DFT results

Formula, Case, Method, Remark, "d(Cu–N), mean over bonds between added atoms and substrate [Å]", "d(Cu–Si), mean over bonds between added atoms and substrate [Å]"
fcc Cu(110) under a thin melt-quenched Si3N4 layer, "layer of 51 atoms per nm², mean of 2 samples, 108 Å² surface cell", r²SCAN, a learned potential made the layer, 2.06, 2.66